Within ωB97M-V/SMD//B3LYP-D4, the intermediate in the aqueous oxidation of the Ge-Si bond of Ge(SiH3)(OH)2-SiH3 (a cluster model of SiGe) by H2O2 (4 further explicit waters, etchant at 1 mol/L, multistep oxidation; at this point: with the bond whole) is found to have a bond order (Wiberg) of the Ge–Si linkage to the departing fragment of 0.86, an IAO charge on the central Ge atom of 0.74 e and an IAO charge q(Si) of the leaving atom of 0.61 e.

the first intermediate in the aqueous cleavage of the Ge-Si bond of GeH2(OH)-SiH3 (a cluster model of SiGe) by F⁻ (3 further explicit waters, etchant at 1 mol/L, associative path; at this point: adduct) was studied in ωB97M-V/SMD//B3LYP-D4, where its bond order (Wiberg) of the Ge–Si linkage to the departing fragment equals 0.97, its IAO charge on the central Ge atom equals 0.67 e, its IAO charge q(Si) of the leaving atom equals 0.40 e and its WBI(Ge–F, new bond) equals 0.24.

Within ωB97M-V/SMD//B3LYP-D4, the intermediate in the aqueous cleavage of the Ge-Si bond of Ge(SiH3)2F-SiH3 (a cluster model of SiGe) by water (3 further explicit waters, in pure water, associative path; at this point: adduct) (remark: a structure keeps a stray imaginary mode) is found to have a bond order (Wiberg) of the Ge–Si linkage to the departing fragment of 0.97, an IAO charge on the central Ge atom of 0.34 e, an IAO charge q(Si) of the leaving atom of 0.45 e and a WBI(Ge–O, new bond) of 0.17.

the intermediate in the aqueous oxidation of the Ge-Si bond of Ge(SiH3)(OH)2-SiH3 (a cluster model of SiGe) by HO2⁻ (6 further explicit waters, etchant at 1 mol/L, multistep oxidation; at this point: with the bond whole) was studied in ωB97M-V/SMD//B3LYP-D4, where its bond order (Wiberg) of the Ge–Si linkage to the departing fragment equals 0.84, its IAO charge on the central Ge atom equals 0.74 e and its IAO charge q(Si) of the leaving atom equals 0.60 e.

the first intermediate in the aqueous oxidation of the Ge-Si bond of Ge(GeH3)2(OH)-SiH3 (a cluster model of SiGe) by HO2⁻ (3 further explicit waters, etchant at 1 mol/L, multistep oxidation; at this point: with the bond whole) was studied in ωB97M-V/SMD//B3LYP-D4, where its bond order (Wiberg) of the Ge–Si linkage to the departing fragment equals 0.89, its IAO charge on the central Ge atom equals 0.33 e and its IAO charge q(Si) of the leaving atom equals 0.59 e.

the first transition state in the aqueous oxidation of the Ge-Si bond of GeHF2-SiH3 (a cluster model of SiGe) by H2O2 (3 further explicit waters, etchant at 1 mol/L, multistep oxidation; at this point: Si-O forms and H transfer) was studied in ωB97M-V/SMD//B3LYP-D4, where its bond order (Wiberg) of the Ge–Si linkage to the departing fragment equals 0.67, its IAO charge on the central Ge atom equals 0.92 e and its IAO charge q(Si) of the leaving atom equals 0.68 e.

Within ωB97M-V/SMD//B3LYP-D4, the first TS of Ge-Si cleavage (SiGe cluster model GeH(OH)$_{2}$-SiH$_{3}$, etching species F⁻, aqueous) (3 further explicit waters, etchant at 1 mol/L, associative path; at this point: Ge-F forms) is found to have a bond order (Wiberg) of the Ge–Si linkage to the departing fragment of 0.94, an IAO charge on the central Ge atom of 1.02 e, an IAO charge q(Si) of the leaving atom of 0.40 e and a Wiberg bond order of the Ge–F bond being formed of 0.11.

GeH(GeH$_{3}$)$_{2}$-SiH$_{3}$ (SiGe cluster model) + H2O at TS1 of aqueous Ge-Si bond cleavage (3 further explicit waters, in pure water, direct path with no adduct; at this point: Ge-O forms and Ge-Si breaks) was studied in ωB97M-V/SMD//B3LYP-D4, where its bond order (Wiberg) of the Ge–Si linkage to the departing fragment equals 0.11, its IAO charge on the central Ge atom equals 0.47 e, its IAO charge q(Si) of the leaving atom equals -0.29 e and its Wiberg bond order of the Ge–O bond being formed equals 0.50.